formula; system; theory; remark; change in the top-interface n-type Schottky barrier height relative to the unmodified interface [eV]
Pt(111)/wz-Al0.67Sc0.33N(0001)/Pt(111) heterostructure under short-circuit conditions; 8 cation monolayers, zigzag cation ordering, fcc Pt electrodes strained to the film's in-plane lattice, abrupt single-domain, electrode metal of the first plane at the top interface swapped for Ta, P pointing from the bottom interface toward the top one; r²SCAN+rVV10; "not checked against measurements; an electrode reconstructed"; -0.40
a shorted capacitor of polar (Pca21) Hf0.5Zr0.5O2 (001) between Mo(110) electrodes; 8 cation planes thick, ordered alloy, bcc Mo strained to fit the film, abrupt single-domain model, polarization counted from cubic fluorite, with Ru in place of the metal of the electrode's first plane at its top interface, polarized toward the top interface; LDA on r²SCAN+rVV10 geometries; "not checked against measurements; an electrode reconstructed"; 1.03